Calculated properties

We ran LAK on r²SCAN geometries on an O atom (bonded to 1 In and 2 Ga; 3.77 Å from the defect) at interstitial H (charge +1; as a hydroxyl; nearest metals Ga at 2.4 Å, In at 2.6 Å, In at 2.6 Å, In at 2.9 Å and In at 3.2 Å) in amorphous In-Ga oxide (In:Ga = 1:1) (remark: such values missed their lab check; a learned potential made the glass; the sign means little, as η is near 1) and found that its ¹⁷O quadrupolar coupling constant C_Q is 3.31 MHz.